Simulation summary

the gas-phase dissociation C2H3Cl⁻ (in loosely held pieces) → CHCl⁻ + CH2, parent molecule: chloroethylene by ωB97M-V//ωB97X-D3(BJ) (remark: not checked against measurements; the ion is at best metastable) -> dissociation energy at 0 K 5.72 eV
dissociation of IrS3⁻ into IrS2 and S⁻ in the gas phase by ωB97M-V//ωB97X-D3(BJ) (remark: not checked against measurements; spin-contaminated) -> dissociation energy at 0 K 4.82 eV